Calculated properties

When a surface Mo atom (bonded to O and 10 Mo, and to F of the adsorbate; 1.1 Å below the adsorbate-free surface's top heavy atom) beside intact adsorbed SiF4 on Mo(110) surface with a 1/2 ML (2×1) oxygen overlayer in threefold sites (surface coverage 0.89 nm⁻²) is calculated with RPBE ΔSCF on r2SCAN+rVV10 geometries (remark: its lab check passed, but had no case like this; partly dissociated, with a bond stretched by over 18%; at best metastable, as a reacted form is lower), the Mo 3d5/2 core-level binding energy relative to E$_F$ (calibrated against one experimental peak) is 228.15 eV and the Mo 3d5/2 binding energy shift relative to the substrate peak is 0.26 eV.